{"compound": "HfZrN", "space_group": "Pmn21", "system": "(100) surface, 6.6 Å film", "method": "PET-OMat-S (machine-learned potential)", "surface formation energy [J/m2]": 2.1}
{"compound": "Zn₂CdMgS₄ (112̄0)", "space_group": "R3m, rhombohedral", "system": "slab thickness = 9.8 Å", "method": "vdW-DF-cx", "remark": "doubtful: it includes the strain energy of another functional's geometry", "surface formation energy [J/m2]": 0.6}
{"compound": "ordered AlAs₀.₅P₀.₅ (112̄0)", "space_group": "P3m1, trigonal", "system": "slab thickness = 5.9 Å", "method": "rSCAN", "remark": "doubtful: it includes the strain energy of another functional's geometry", "surface formation energy [J/m2]": 0.9}
{"compound": "Mo₂WSi₆ (001)", "space_group": "C222, orthorhombic", "system": "slab thickness = 6.6 Å", "method": "r2SCAN+rVV10+SOC", "remark": "doubtful: it includes the strain energy of another functional's geometry", "surface formation energy [J/m2]": 2.4}
{"compound": "LiAg₂Cl₂Br (112̄0)", "space_group": "P3m1, trigonal", "system": "slab thickness = 3.8 Å", "method": "PBE+D3", "remark": "doubtful: it includes the strain energy of another functional's geometry", "surface formation energy [J/m2]": 0.3}
{"compound": "beta-tin Si (001)", "space_group": "I4₁/amd, tetragonal", "system": "slab thickness = 9.8 Å", "method": "RPBE", "surface formation energy [J/m2]": 0.8, "lab value": "Si (Fd-3m): surface energy 1.23 J/m² ({111} implied)"}
{"compound": "GePbCSn", "space_group": "R3m", "system": "(11-20) surface, 8.1 Å film", "method": "PW91+SOC", "remark": "doubtful: it includes the strain energy of another functional's geometry", "surface formation energy [J/m2]": 0.6}
{"compound": "InAl2As2Sb", "space_group": "Imm2", "system": "(100) surface, 6.3 Å film", "method": "LDA", "remark": "doubtful: it includes the strain energy of another functional's geometry", "surface formation energy [J/m2]": 0.8}
{"compound": "CuAl2-type FeGe₂ (101)", "system": "slab thickness = 3.7 Å", "method": "MACE-MPA-0 (machine-learned potential)", "remark": "not the ground state", "surface formation energy [J/m2]": 1.0}
{"compound": "Al2NP", "space_group": "P3m1", "system": "(11-20) surface, 5.2 Å film", "method": "r2SCAN", "surface formation energy [J/m2]": 0.8}
{"compound": "ordered GaP₀.₄As₀.₆ (100)", "space_group": "Imm2, orthorhombic", "system": "slab thickness = 3.9 Å", "method": "PET-OMAD-S+D3(BJ) (machine-learned potential)", "surface formation energy [J/m2]": 0.9}
{"compound": "pseudobrookite-type Ti₂MgO₅ (001)", "system": "slab thickness = 10.1 Å", "method": "PET-OMAD-S (machine-learned potential)", "surface formation energy [J/m2]": 1.3}
{"compound": "Cd₂SnPb₂S₅ (112̄0)", "space_group": "R3m, rhombohedral", "system": "slab thickness = 4.0 Å", "method": "MACE-MPA-0 (machine-learned potential)", "surface formation energy [J/m2]": 0.1}
{"compound": "h-BN-type MgO (0001)", "system": "slab thickness = 12.7 Å", "method": "revPBE+D3", "remark": "doubtful: it includes the strain energy of another functional's geometry", "surface formation energy [J/m2]": 1.1, "lab value": "MgO (Fm-3m): mean surface energy 1 J/m² (298 K, in vacuum)"}
{"compound": "ordered In₀.₄Ga₀.₆As (112̄0)", "space_group": "R3m, rhombohedral", "system": "slab thickness = 6.2 Å", "method": "PBEsol", "surface formation energy [J/m2]": 0.6}
{"compound": "ordered Ta₀.₅Nb₀.₅N (100)", "space_group": "Imm2, orthorhombic", "system": "slab thickness = 4.4 Å", "method": "PET-MAD-S 1.6 (machine-learned potential)", "surface formation energy [J/m2]": 3.3}
{"compound": "CSi3", "space_group": "P3m1", "system": "(11-20) surface, 8.4 Å film", "method": "PBE", "remark": "doubtful: it includes the strain energy of another functional's geometry", "surface formation energy [J/m2]": 0.6}
{"compound": "NiLaSi (110)", "space_group": "I4₁md, tetragonal", "system": "slab thickness = 4.4 Å", "method": "LDA", "surface formation energy [J/m2]": 1.4}
{"compound": "TaSiAs (100)", "space_group": "P4/nmm, tetragonal", "system": "slab thickness = 5.2 Å", "method": "LDA", "remark": "doubtful: it includes the strain energy of another functional's geometry", "surface formation energy [J/m2]": 2.3}
{"compound": "Mo (111)", "space_group": "Im3̄m, cubic", "system": "slab thickness = 4.6 Å", "method": "revPBE", "remark": "doubtful: it includes the strain energy of another functional's geometry", "surface formation energy [J/m2]": 3.0, "lab value": "Mo (Im-3m): mean surface energy 1.96 J/m² (solid-vapor, at the melting point)"}
{"compound": "SnNiCu₂ (001)", "space_group": "Cmcm, orthorhombic", "system": "slab thickness = 4.3 Å", "method": "BLYP", "remark": "doubtful: it includes the strain energy of another functional's geometry", "surface formation energy [J/m2]": 0.6}
{"compound": "VNbP₂ (010)", "space_group": "Imm2, orthorhombic", "system": "slab thickness = 9.9 Å", "method": "PBE", "surface formation energy [J/m2]": 2.6}
{"compound": "CuAgS₂ (010)", "space_group": "P2₁/c, monoclinic", "system": "slab thickness = 7.0 Å", "method": "PBE", "surface formation energy [J/m2]": 0.4}
{"compound": "SbSe3", "space_group": "P4/mmm", "system": "(100) surface, 8.7 Å film", "method": "r2SCAN", "remark": "doubtful: it includes the strain energy of another functional's geometry", "surface formation energy [J/m2]": 0.1}
{"compound": "rock-salt SiC", "space_group": "Fm-3m", "system": "(001) surface, 12.2 Å film", "method": "LDA", "surface formation energy [J/m2]": 1.7, "lab value": "SiC (hexagonal, P63mc): mean surface energy 3 J/m²"}
{"compound": "HfTiC2", "space_group": "Pmmn", "system": "(010) surface, 4.5 Å film", "method": "PBEsol", "remark": "doubtful: it includes the strain energy of another functional's geometry", "surface formation energy [J/m2]": 2.1}
{"compound": "ZnCdSSe (112̄0)", "space_group": "P3m1, trigonal", "system": "slab thickness = 8.2 Å", "method": "PBEsol+D3(BJ)", "remark": "doubtful: it includes the strain energy of another functional's geometry", "surface formation energy [J/m2]": 0.6}
{"compound": "orthorhombic tridymite (SiO2)", "space_group": "C2221", "system": "(110) surface, 8.8 Å film", "method": "non-SCC DFTB (tight binding)", "surface formation energy [J/m2]": 0.7, "lab value": "SiO2 (phase not stated): mean surface energy 0.287 J/m²"}
{"compound": "ZrTaCN (110)", "space_group": "P4/mmm, tetragonal", "system": "slab thickness = 4.5 Å", "method": "PET-MAD-S 1.6 (machine-learned potential)", "surface formation energy [J/m2]": 1.6}
{"compound": "BiNaF₄ (112̄0)", "space_group": "R3̄m, rhombohedral", "system": "slab thickness = 8.2 Å", "method": "PBEsol+D3(BJ)", "surface formation energy [J/m2]": 0.6}
{"compound": "MoW₂Si₆ (001)", "space_group": "C222, orthorhombic", "system": "slab thickness = 6.6 Å", "method": "PET-OMAD-S+D3(BJ) (machine-learned potential)", "surface formation energy [J/m2]": 2.9}
{"compound": "rocksalt LaAs (001)", "system": "slab thickness = 12.4 Å", "method": "r2SCAN", "surface formation energy [J/m2]": 0.6}